First-principles data

Crystal & Theory & Remark & 0 K thermochemical threshold energy [eV] \\
\hline
electron-attachment-induced dissociation of gaseous BCl₂(NSi₂H₆) into Cl and isomerized BCl(NSi₂H₆)⁻ & B2GP-PLYP-D3(BJ)//ωB97X-D3(BJ) & not checked against measurements & 2.52 \\